At the r2SCAN+rVV10 level, H4MnO2Br2 (C2/m, monoclinic) (remark: not the ground state) shows a calculated VBM–CBM gap of 2.93 eV.